Computed values

Task: estimate the HSE06 on r2SCAN geometries result for an In atom (neighbours O at 2.05, 2.11, 2.22, 2.25, 2.27 and 2.61 Å; nearest metal Zn at 3.04 Å; 2.66 Å from the defect) at interstitial H (charge +1; as a hydroxyl; nearest metals Ga at 2.4 Å, In at 2.5 Å, In at 2.7 Å, In at 2.9 Å and In at 3.0 Å) in a-InGaZnO4 (remark: such values missed their lab check, which had only other elements; a learned potential made the glass).
Answer: ¹¹⁵In NMR quadrupolar coupling parameter C_Q -358 MHz and EFG tensor asymmetry 0.13